Crystal & Space group & Case & Functional & Remark & Result & measured \\
\hline
scheelite-type AgTcO4 & I41/a & +3% uniaxial strain along [001] & optB88-vdW & doubtful & hole eff. mass (directional harmonic avg.) 2.221 m_e & - \\
trigonal ScGaN₂ & #156 & (112̄0) biaxial strain, ε = +1% & GLLB-SC & doubtful & hole eff. mass (directional harmonic avg.) 1.126 m_e & - \\
trigonal Ga₂BAl₃N₆ & #157 & (0001) biaxial strain, ε = +1% & LDA & - & hole eff. mass (directional harmonic avg.) 0.588 m_e & - \\
rock-salt PbSe & - & - & PBEsol & doubtful: the gap is so narrow that the bands may be inverted & hole eff. mass (directional harmonic avg.) 0.104 m_e & hole mass 0.34 m_e (weighted average) \\
trigonal Ga₂AlN₃ & #156 & - & PBE & - & hole eff. mass (directional harmonic avg.) 0.446 m_e & - \\
monoclinic CdHfO₃ & #12 & - & PBEsol & - & hole eff. mass (directional harmonic avg.) 1.465 m_e & - \\
willemite-II Si₃N₄ & - & +2.4% axial strain along [001] at fixed cross-section & PBE & doubtful & hole eff. mass (directional harmonic avg.) 1.367 m_e; strain energy E_s 6.243 meV/atom & - \\
orthorhombic Li₂TaNbO₆ & #38 & (100) biaxial strain, ε = +4.5% & PBEsol & doubtful & hole eff. mass (directional harmonic avg.) 4.146 m_e & - \\
ZrSiC2 & P63mc & - & PBEsol & - & hole eff. mass (directional harmonic avg.) 0.737 m_e & - \\
monoclinic TaVO₅ & #10 & pressurized to 20 GPa & PBEsol & - & hole eff. mass (directional harmonic avg.) 1.786 m_e & - \\
marcasite FeS2 & Pnnm & +3% biaxial strain in the (001) plane & WC & doubtful & hole eff. mass (directional harmonic avg.) 0.892 m_e & - \\
monoclinic CdMnTe₂ & #8 & (001) biaxial strain, ε = -1.5% & PBEsol & doubtful & hole eff. mass (directional harmonic avg.) 0.330 m_e & - \\
MoSe2 & - & sheet, +2.4% uniaxial strain in its plane, at right angles to a shortest lattice vector & GFN1-xTB (tight binding) & doubtful & hole eff. mass (directional harmonic avg.) 1.849 m_e & - \\
monoclinic Ba₂LaTaO₆ & #12 & (001) biaxial strain, ε = +2% & RPBE & - & hole eff. mass (directional harmonic avg.) 2.117 m_e & - \\
Y2Sc2GaN5 & R3m & - & PBEsol & - & hole eff. mass (directional harmonic avg.) 0.586 m_e & - \\
orthorhombic Pb₂ZrTiO₆ & #38 & - & AM05 & - & hole eff. mass (directional harmonic avg.) 0.566 m_e & - \\